Computed values

r2SCAN ΔSCF on r2SCAN+rVV10 geometries run on a-SiO2 with OH coverage of 4.1 nm⁻², C atom (in a molecule with no bond to the surface; bonded to 3 H and S) of intact adsorbed MeSO3H, surface coverage 0.69 nm⁻² (remark: not checked against measurements; one small patch, and a learned potential made the glass; the surface is metastable, as it has a lower form) finished: C 1s binding energy shift with respect to C bound to 3 H and one S in gaseous methanesulfonic acid = -1.22 eV, initial-state part of the C 1s shift (relative to C bonded to 3 H and S in gaseous MeSO3H) = -0.16 eV, final-state (screening) part of the C 1s shift (relative to C bonded to 3 H and S in gaseous MeSO3H) = -1.06 eV